Q: What does DFT-PBEsol give for rock-salt BaO (Fm-3m)?
A: The atomic volume is 20.7 A^3/atom.

Task: estimate the optB86b-vdW result for hexagonal BiSeI (bismuth selenide iodide) (P63mc).
Answer: hole eff. mass (directional harmonic avg.) 0.962 m_0

Task: estimate the OFR2 result for tetragonal intermetallic Ba2CaAl (P4mm).
Answer: atomic volume 42.1 A^3/atom

Q: What does DFT (r2SCAN) give for trigonal cesium rubidium bromide (CsRb2Br3) (P-3m1) (using the CsRb2Cl3 cell parameters) (remark: without LO-TO splitting)?
A: The highest-frequency Γ mode without LO–TO splitting is 128 cm⁻¹.

Q: What does hybrid DFT (HSE06) give for orthorhombic SnPb4S2Se3 (Imm2) (remark: doubtful: the cell and its end members may not have kept one structure)?
A: The Pb5S2Se3–Sn5S2Se3 mixing energy (Immm endmembers as reference) is 4.564 meV per atom.

Q: What does hybrid DFT (HSE06) give for Al2S2Se (I41md)?
A: The atomic volume is 24.7 A^3/atom.

Q: What does hybrid DFT (HSE06) give for tetragonal lithium bismuth sulfide (Li3BiS4) (I-42m) (remark: without LO-TO splitting)?
A: The highest-frequency Γ mode without LO–TO splitting is 376 cm⁻¹.

Q: What does DFT (r2SCAN) give for rhombohedral intermetallic Au2In3Ag (R3m)?
A: The ρ is 10.26 g/cc, the average distance from each atom to its closest neighbor is 2.778 angstrom, the a-axis length is 4.594 angstrom, the lattice constant c is 22.49 angstrom and the average nearest-neighbor distance at the 4-coordinate Ag site is 2.841 angstrom.

Q: What does DFT (r2SCAN) give for AcScSO6 (P312) (remark: without LO-TO splitting)?
A: The highest-frequency Γ mode without LO–TO splitting is 745 cm⁻¹.

Q: What does hybrid DFT (HSE06) give for tetragonal SrCuGe2Si (I4mm)?
A: The density of states within about 0.2 eV of the Fermi energy is 0.170 states/eV per atom.

Q: What does GFN1-xTB (tight binding) give for monoclinic SnSi2Ge3 (Cm) ((001) plane strained biaxially by -2%) (remark: without LO-TO splitting)?
A: The highest-frequency Γ mode without LO–TO splitting is 428 cm⁻¹.

Q: What does DFT-PBEsol give for tetragonal CuPS3 (P42/mnm) (under 4 GPa)?
A: The lowest optical-branch frequency at the BZ center (negative for an imaginary mode) is 42.71 cm⁻¹.

Task: estimate the r2SCAN+SOC result for tetragonal intermetallic Rh3Pt3Au2Zn4 (I4/mmm) (uniaxial strain ∥ [001]: -1.6%).
Answer: density of states within about 0.4 eV of the Fermi energy 0.649 states/eV per atom

Task: estimate the DFT-PBEsol result for L12 TiNi3 (remark: doubtful: two programs disagree under PBEsol).
Answer: resistivity ρ at 300 K 16.4 uOhm cm

Task: estimate the r2SCAN+SOC result for Ta2Nb3Ge (R-3m).
Answer: density of states within about 0.2 eV of the Fermi energy 0.832 states/eV per atom

Task: estimate the SevenNet-0 (machine-learned potential) result for PdPtAgZn (I4/mmm).
Answer: bulk modulus 155 GPa